First-principles data

With r²SCAN+rVV10, we obtain for a surface Mo atom (bonded to H and 10 Mo, and to Al of the adsorbate; 0.1 Å above the adsorbate-free surface's top heavy atom; one of 3 alike) beside reacted AlH3(NMe3) (split into C3H11AlN (on Mo) and H (on Mo)) on adsorbate-free Mo(110) (coverage 0.89 per nm²) (remark: other products may be lower) a bond length Mo-H of 1.86 Å, a shortest bond length Mo-Mo of 2.70 Å, a longest bond length Mo-Mo of 3.22 Å and a bond length Mo-Al (to the adsorbate) of 2.55 Å.